Task: estimate the r²SCAN result for Sc2MoMn5B2 in P4/mbm.
Answer: spontaneous magnetization 0.91 T and spin polarization of the density of states at the Fermi level 5 %